Calculated properties

Within r2SCAN, an O atom (bonded to 2 Ga and 1 Zn; to 2 Ga and 2 Zn without the defect; 4.00 Å from the defect) at interstitial H (charge -1; as H on metal; nearest metals Zn at 1.6 Å, Zn at 1.7 Å, Ga at 2.8 Å, Ga at 3.3 Å and Zn at 3.4 Å) in a-GaZnO (Ga:Zn = 1:1) (remark: not checked against measurements; a learned potential made the glass; usually not the lowest form at this charge; includes a lasting rearrangement of the glass; without the cell's charged background, about 0.2 eV higher per unit of positive charge; with the core hole its sign may differ) is found to have an O 1s BE shift (initial state only) vs. mean O BE of the defect-free film of 0.17 eV and an O 1s BE shift (initial state only, same atom, defective minus pristine) of -0.70 eV.
Within r2SCAN, an O atom (of a hydroxyl; neighbours Ga at 2.00 Å (which has 5 O), Ga at 2.14 Å (5 O), Zn at 2.15 Å (4 O); H at 0.976 Å; 0.98 Å from the defect) at interstitial H (charge -1; as a hydroxyl; nearest metals Ga at 2.5 Å, Zn at 2.6 Å, Ga at 2.7 Å, Zn at 2.7 Å and Zn at 2.9 Å) in amorphous Ga-Zn oxide (Ga:Zn = 2:1) (remark: not checked against measurements; a learned potential made the glass; metals trap two of the electrons; includes a lasting rearrangement of the glass; without the cell's charged background, about 0.2 eV higher per unit of positive charge; with the core hole its sign may differ) is found to have an O 1s BE shift (initial state only) vs. mean O BE of the defect-free film of -0.04 eV and an O 1s BE shift (initial state only, same atom, defective minus pristine) of 0.47 eV.
An O atom (bonded to 2 Ga and 1 Zn; 3.73 Å from the defect) at interstitial H (charge -1; as a hydroxyl; nearest metals Ga at 2.4 Å, Ga at 2.4 Å, In at 2.8 Å, Ga at 2.9 Å and Ga at 3.0 Å) in amorphous In-Ga-Zn-O (In:Ga:Zn = 1:2:1) was studied in r2SCAN (remark: not checked against measurements; a learned potential made the glass; it may ionize in a larger cell; metals trap two of the electrons, and in HSE06 such forms are almost never as stable as charge +1; includes a lasting rearrangement of the glass; without the cell's charged background, about 0.2 eV higher per unit of positive charge; with the core hole its sign may differ), where its O 1s BE shift (initial state only) vs. mean O BE of the defect-free film equals 0.38 eV and its O 1s BE shift (initial state only, same atom, defective minus pristine) equals 0.05 eV.
Within r2SCAN, an O atom (bonded to 4 In; 3.92 Å from the defect) (the lower in shift of 2 such) at two interstitial H from a split H2 (charge 0; as one H on metal and a hydroxyl; the metals nearest to either H are In at 1.8 Å, In at 2.6 Å, In at 2.6 Å, In at 2.6 Å and In at 2.7 Å) in amorphous In-Ga-Zn-O (In:Ga:Zn = 4:1:1) (remark: not checked against measurements; a learned potential made the glass; with the core hole its sign may differ) is found to have an O 1s BE shift (initial state only) vs. mean O BE of the defect-free film of -0.14 eV and an O 1s BE shift (initial state only, same atom, defective minus pristine) of 0.17 eV.
An O atom (bonded to 3 Ga; 3.03 Å from the defect) at an O vacancy with one H 2.3 Å away (charge -1; as H on metal; the missing O was bonded to 1 In and 3 Ga; the metals nearest to the vacant site are Ga at 1.6 Å, Ga at 1.7 Å, Ga at 2.3 Å, In at 2.7 Å and Ga at 3.3 Å) in a-InGaO (In:Ga = 1:2) was studied in r2SCAN (remark: not checked against measurements; a learned potential made the glass; metals trap two of the electrons, and in HSE06 such forms are almost never as stable as charge +1; without the cell's charged background, about 0.2 eV higher per unit of positive charge; with the core hole its sign may differ), where its O 1s BE shift (initial state only) vs. mean O BE of the defect-free film equals 0.44 eV and its O 1s BE shift (initial state only, same atom, defective minus pristine) equals 0.04 eV.
Within r2SCAN, an O atom (bonded to 1 In and 2 Zn; to 1 In and 3 Zn without the defect; 3.80 Å from the defect) at interstitial H (charge +1; as a hydroxyl; nearest metals Zn at 2.3 Å, Zn at 2.4 Å, Zn at 2.5 Å, Zn at 2.8 Å and In at 3.3 Å) in amorphous In-Zn oxide (In:Zn = 1:3) (remark: not checked against measurements; a learned potential made the glass; includes a lasting rearrangement of the glass; without the cell's charged background, about 0.2 eV higher per unit of positive charge; with the core hole its sign may differ) is found to have an O 1s BE shift (initial state only) vs. mean O BE of the defect-free film of -0.47 eV and an O 1s BE shift (initial state only, same atom, defective minus pristine) of -0.06 eV.
An O atom (bonded to 1 In, 1 Ga and 2 Zn; 3.79 Å from the defect) at interstitial H (charge -1; as a hydroxyl; nearest metals In at 2.4 Å, In at 2.6 Å, Zn at 2.6 Å, Zn at 2.8 Å and Ga at 2.9 Å) in InGaZnO₄ quenched into the amorphous state at 270 K ps⁻¹ was studied in r2SCAN (remark: not checked against measurements; a learned potential made the glass; it may ionize in a larger cell; metals trap two of the electrons, and in HSE06 such forms are almost never as stable as charge +1; includes a lasting rearrangement of the glass; without the cell's charged background, about 0.2 eV higher per unit of positive charge; with the core hole its sign may differ), where its O 1s BE shift (initial state only) vs. mean O BE of the defect-free film equals 0.26 eV and its O 1s BE shift (initial state only, same atom, defective minus pristine) equals -0.57 eV.
Within r2SCAN, an O atom (of a hydroxyl; neighbours Zn at 2.01 Å (which has 3 O), In at 2.12 Å (5 O), In at 2.62 Å (7 O); H at 0.993 Å; 0.99 Å from the defect) at an O vacancy holding two H (charge +2; as one H on metal and a hydroxyl; the missing O was bonded to 1 In and 3 Zn; nearest metals Zn at 1.9 Å, Zn at 2.0 Å, In at 2.2 Å, Zn at 2.2 Å and Zn at 2.8 Å) in a-InZnO (In:Zn = 1:2) (remark: not checked against measurements; a learned potential made the glass; without the cell's charged background, about 0.2 eV higher per unit of positive charge; with the core hole its sign may differ) is found to have an O 1s BE shift (initial state only) vs. mean O BE of the defect-free film of 0.66 eV and an O 1s BE shift (initial state only, same atom, defective minus pristine) of 0.56 eV.
Within r2SCAN, an O atom (bonded to 4 Zn; 3.14 Å from the defect) at an O vacancy (charge 0; the missing O was bonded to 1 Ga and 2 Zn; nearest metals Zn at 1.6 Å, Zn at 1.6 Å, Ga at 2.4 Å, Zn at 2.7 Å and Zn at 2.8 Å) in a-GaZnO (Ga:Zn = 1:5) (remark: not checked against measurements; a learned potential made the glass; with the core hole its sign may differ) is found to have an O 1s BE shift (initial state only) vs. mean O BE of the defect-free film of -0.23 eV and an O 1s BE shift (initial state only, same atom, defective minus pristine) of -0.16 eV.
Within r2SCAN, an O atom (bonded to 2 In and 2 Ga; to 3 In and 1 Ga without the defect; 2.17 Å from the defect) at an O vacancy (charge +2; the missing O was bonded to 2 In and 2 Ga; nearest metals Ga at 2.3 Å, In at 2.3 Å, Ga at 2.4 Å, In at 2.6 Å and Ga at 3.4 Å) in a-InGaO (In:Ga = 3:1) (remark: not checked against measurements; a learned potential made the glass; includes a lasting rearrangement of the glass; without the cell's charged background, about 0.2 eV higher per unit of positive charge; with the core hole its sign may differ) is found to have an O 1s BE shift (initial state only) vs. mean O BE of the defect-free film of 0.83 eV and an O 1s BE shift (initial state only, same atom, defective minus pristine) of 0.86 eV.
Within r2SCAN, an O atom (bonded to 2 In and 1 Ga; 2.77 Å from the defect) at an O vacancy (charge 0; the missing O was bonded to 1 In, 1 Ga and 2 Zn; nearest metals Ga at 1.3 Å, Zn at 1.8 Å, Zn at 1.9 Å, In at 2.4 Å and In at 3.3 Å) in amorphous In-Ga-Zn-O (In:Ga:Zn = 2:3:1) (remark: not checked against measurements; a learned potential made the glass; with the core hole its sign may differ) is found to have an O 1s BE shift (initial state only) vs. mean O BE of the defect-free film of -0.36 eV and an O 1s BE shift (initial state only, same atom, defective minus pristine) of 0.02 eV.
Within r2SCAN, an O atom (bonded to 1 In and 3 Zn; 2.95 Å from the defect) at an O vacancy holding one H (charge +1; as H on metal; the missing O was bonded to 4 In; nearest metals In at 2.1 Å, In at 2.2 Å, In at 2.4 Å, In at 2.7 Å and Zn at 3.0 Å) in amorphous In-Ga-Zn-O (In:Ga:Zn = 2:1:3) (remark: not checked against measurements; a learned potential made the glass; without the cell's charged background, about 0.2 eV higher per unit of positive charge; with the core hole its sign may differ) is found to have an O 1s BE shift (initial state only) vs. mean O BE of the defect-free film of 0.08 eV and an O 1s BE shift (initial state only, same atom, defective minus pristine) of 0.18 eV.
An O atom (bonded to 3 In; to 4 In without the defect; 2.98 Å from the defect) at an O vacancy holding two H (charge +2; as one H on metal and a hydroxyl; the missing O was bonded to 2 In and 1 Zn; nearest metals Zn at 1.8 Å, In at 2.2 Å, In at 2.5 Å, In at 3.4 Å and In at 3.4 Å) in a-InZnO (In:Zn = 5:1) was studied in r2SCAN (remark: not checked against measurements; a learned potential made the glass; without the cell's charged background, about 0.2 eV higher per unit of positive charge; with the core hole its sign may differ), where its O 1s BE shift (initial state only) vs. mean O BE of the defect-free film equals 0.38 eV and its O 1s BE shift (initial state only, same atom, defective minus pristine) equals 0.22 eV.
Within r2SCAN, an O atom (bonded to 1 In and 2 Ga; 3.32 Å from the defect) at an O vacancy (charge 0; the missing O was bonded to 1 In and 2 Ga; nearest metals In at 1.5 Å, Ga at 1.8 Å, Ga at 2.5 Å, Ga at 3.0 Å and Ga at 3.6 Å) in a-InGaO (In:Ga = 1:1) (remark: not checked against measurements; a learned potential made the glass; with the core hole its sign may differ) is found to have an O 1s BE shift (initial state only) vs. mean O BE of the defect-free film of 0.17 eV and an O 1s BE shift (initial state only, same atom, defective minus pristine) of -0.06 eV.
An O atom (bonded to 3 In; 3.13 Å from the defect) at interstitial H (charge -1; as H on metal; nearest metals In at 1.9 Å, In at 2.0 Å, In at 2.8 Å, In at 3.3 Å and In at 3.6 Å) in non-crystalline In₂O₃ was studied in r2SCAN (remark: not checked against measurements; a learned potential made the glass; usually not the lowest form at this charge; without the cell's charged background, about 0.2 eV higher per unit of positive charge; with the core hole its sign may differ), where its O 1s BE shift (initial state only) vs. mean O BE of the defect-free film equals -0.56 eV and its O 1s BE shift (initial state only, same atom, defective minus pristine) equals -0.09 eV.
Within r2SCAN, an O atom (bonded to 3 Ga; 3.43 Å from the defect) at an O vacancy (charge +2; the missing O was bonded to 3 Ga; nearest metals Ga at 1.7 Å, Ga at 2.0 Å, Ga at 2.8 Å, Ga at 3.3 Å and Ga at 3.3 Å) in non-crystalline Ga₂O₃ (remark: not checked against measurements; a learned potential made the glass; includes a lasting rearrangement of the glass; without the cell's charged background, about 0.2 eV higher per unit of positive charge; with the core hole its sign may differ) is found to have an O 1s BE shift (initial state only) vs. mean O BE of the defect-free film of 0.44 eV and an O 1s BE shift (initial state only, same atom, defective minus pristine) of 0.07 eV.
Within r2SCAN, an O atom (bonded to 4 In; 2.99 Å from the defect) at an O vacancy (charge +2; the missing O was bonded to 2 In and 1 Ga; nearest metals Ga at 1.9 Å, In at 2.5 Å, In at 2.8 Å, In at 3.2 Å and In at 3.6 Å) in amorphous In-Ga oxide (In:Ga = 2:1) (remark: not checked against measurements; a learned potential made the glass; includes a lasting rearrangement of the glass; without the cell's charged background, about 0.2 eV higher per unit of positive charge; with the core hole its sign may differ) is found to have an O 1s BE shift (initial state only) vs. mean O BE of the defect-free film of 0.27 eV and an O 1s BE shift (initial state only, same atom, defective minus pristine) of -0.42 eV.
An O atom (bonded to 3 Ga and 1 Zn; to 2 Ga and 1 Zn without the defect; 2.44 Å from the defect) at interstitial H (charge -1; as H on metal; nearest metals Ga at 1.6 Å, Ga at 2.3 Å, Ga at 2.6 Å, Ga at 3.0 Å and Ga at 3.2 Å) in a-GaZnO (Ga:Zn = 5:1) was studied in r2SCAN (remark: not checked against measurements; a learned potential made the glass; usually not the lowest form at this charge; without the cell's charged background, about 0.2 eV higher per unit of positive charge; with the core hole its sign may differ), where its O 1s BE shift (initial state only) vs. mean O BE of the defect-free film equals -0.22 eV and its O 1s BE shift (initial state only, same atom, defective minus pristine) equals -0.36 eV.
An O atom (of a hydroxyl; neighbours Ga at 1.91 Å (which has 4 O), Zn at 2.02 Å (4 O); H at 0.984 Å; 0.98 Å from the defect) at interstitial H (charge +1; as a hydroxyl; nearest metals Ga at 2.5 Å, Zn at 2.5 Å, Zn at 2.8 Å, Ga at 3.0 Å and Zn at 3.3 Å) in a-GaZnO (Ga:Zn = 1:2) was studied in r2SCAN (remark: not checked against measurements; a learned potential made the glass; includes a lasting rearrangement of the glass; without the cell's charged background, about 0.2 eV higher per unit of positive charge; with the core hole its sign may differ), where its O 1s BE shift (initial state only) vs. mean O BE of the defect-free film equals 0.67 eV and its O 1s BE shift (initial state only, same atom, defective minus pristine) equals 0.91 eV.
Within r2SCAN, an O atom (bonded to 1 In and 3 Zn; 3.84 Å from the defect) at an O vacancy (charge +2; the missing O was bonded to 1 In and 3 Zn; nearest metals In at 1.9 Å, Zn at 2.2 Å, Zn at 2.6 Å, Zn at 3.0 Å and Zn at 3.3 Å) in a-InZnO (In:Zn = 1:1) (remark: not checked against measurements; a learned potential made the glass; includes a lasting rearrangement of the glass; without the cell's charged background, about 0.2 eV higher per unit of positive charge; with the core hole its sign may differ) is found to have an O 1s BE shift (initial state only) vs. mean O BE of the defect-free film of -0.32 eV and an O 1s BE shift (initial state only, same atom, defective minus pristine) of -0.02 eV.
An O atom (bonded to 1 In and 3 Ga; 3.01 Å from the defect) at interstitial H (charge +1; as a hydroxyl; nearest metals Ga at 2.3 Å, In at 2.6 Å, Ga at 2.7 Å, In at 2.9 Å and In at 2.9 Å) in amorphous In-Ga oxide (In:Ga = 1:5) was studied in r2SCAN (remark: not checked against measurements; a learned potential made the glass; without the cell's charged background, about 0.2 eV higher per unit of positive charge; with the core hole its sign may differ), where its O 1s BE shift (initial state only) vs. mean O BE of the defect-free film equals 0.91 eV and its O 1s BE shift (initial state only, same atom, defective minus pristine) equals 0.10 eV.
An O atom (bonded to 1 In and 3 Zn; 2.94 Å from the defect) at an O vacancy holding one H (charge +1; as H on metal; the missing O was bonded to 2 In and 2 Zn; nearest metals In at 1.8 Å, In at 2.1 Å, Zn at 2.4 Å, Zn at 2.7 Å and Zn at 2.9 Å) in amorphous In-Ga-Zn-O (In:Ga:Zn = 5:1:6) was studied in r2SCAN (remark: not checked against measurements; a learned potential made the glass; includes a lasting rearrangement of the glass; without the cell's charged background, about 0.2 eV higher per unit of positive charge; with the core hole its sign may differ), where its O 1s BE shift (initial state only) vs. mean O BE of the defect-free film equals 0.17 eV and its O 1s BE shift (initial state only, same atom, defective minus pristine) equals 0.17 eV.
Within r2SCAN, an O atom (bonded to 4 Zn; 3.71 Å from the defect) at interstitial H (charge -1; as a hydroxyl; nearest metals Zn at 2.3 Å, Zn at 2.3 Å, Zn at 2.5 Å, Zn at 2.5 Å and In at 2.6 Å) in a-InZnO (In:Zn = 1:5) (remark: not checked against measurements; a learned potential made the glass; it may ionize in a larger cell; metals trap two of the electrons, and in HSE06 such forms are almost never as stable as charge +1; without the cell's charged background, about 0.2 eV higher per unit of positive charge; with the core hole its sign may differ) is found to have an O 1s BE shift (initial state only) vs. mean O BE of the defect-free film of 0.66 eV and an O 1s BE shift (initial state only, same atom, defective minus pristine) of 0.33 eV.
Within r2SCAN, an O atom (bonded to 2 In and 1 Zn; 3.34 Å from the defect) at an O vacancy holding one H (charge +1; as H on metal; the missing O was bonded to 3 In and 1 Zn; nearest metals In at 2.1 Å, In at 2.2 Å, In at 2.5 Å, Zn at 2.7 Å and In at 3.6 Å) in a-InZnO (In:Zn = 2:1) (remark: not checked against measurements; a learned potential made the glass; includes a lasting rearrangement of the glass; without the cell's charged background, about 0.2 eV higher per unit of positive charge; with the core hole its sign may differ) is found to have an O 1s BE shift (initial state only) vs. mean O BE of the defect-free film of -0.15 eV and an O 1s BE shift (initial state only, same atom, defective minus pristine) of 0.14 eV.
Within r2SCAN, an O atom (bonded to 3 In and 1 Ga; 2.41 Å from the defect) at an O vacancy holding one H (charge +1; as H on metal; the missing O was bonded to 2 In and 1 Ga; nearest metals In at 1.8 Å, In at 2.2 Å, Ga at 2.8 Å, In at 3.2 Å and In at 3.6 Å) in amorphous In-Ga-Zn-O (In:Ga:Zn = 10:1:1) (remark: not checked against measurements; a learned potential made the glass; without the cell's charged background, about 0.2 eV higher per unit of positive charge; with the core hole its sign may differ) is found to have an O 1s BE shift (initial state only) vs. mean O BE of the defect-free film of 0.59 eV and an O 1s BE shift (initial state only, same atom, defective minus pristine) of 0.31 eV.
Within r2SCAN, an O atom (bonded to 2 Ga and 2 Zn; 3.35 Å from the defect) at interstitial H (charge +1; as a hydroxyl; nearest metals Zn at 2.4 Å, Zn at 2.4 Å, Zn at 2.6 Å, Ga at 2.8 Å and Zn at 2.8 Å) in amorphous In-Ga-Zn-O (In:Ga:Zn = 1:3:6) (remark: not checked against measurements; a learned potential made the glass; includes a lasting rearrangement of the glass; without the cell's charged background, about 0.2 eV higher per unit of positive charge; with the core hole its sign may differ) is found to have an O 1s BE shift (initial state only) vs. mean O BE of the defect-free film of 0.08 eV and an O 1s BE shift (initial state only, same atom, defective minus pristine) of 0.13 eV.
Within r2SCAN, an O atom (bonded to 1 In, 1 Ga and 1 Zn; to 1 Ga and 2 Zn without the defect; 2.56 Å from the defect) at an O vacancy holding two H (charge 0; as two H on metals; the missing O was bonded to 2 In, 1 Ga and 1 Zn; nearest metals In at 2.0 Å, In at 2.2 Å, Ga at 2.3 Å, Zn at 2.8 Å and Ga at 3.3 Å) in amorphous In-Ga-Zn-O (In:Ga:Zn = 3:1:2) (remark: not checked against measurements; a learned potential made the glass; includes a lasting rearrangement of the glass; with the core hole its sign may differ) is found to have an O 1s BE shift (initial state only) vs. mean O BE of the defect-free film of -0.67 eV and an O 1s BE shift (initial state only, same atom, defective minus pristine) of 0.00 eV.